DFT results

Calculations on a thin film exposing the (010) face of IrCo (~8 Å slab cut parallel to {0001} of the hexagonal parent structure, with Pt occupying the outermost Co sites) with HSE06 yield a calculated electronic band gap of 0.00 eV.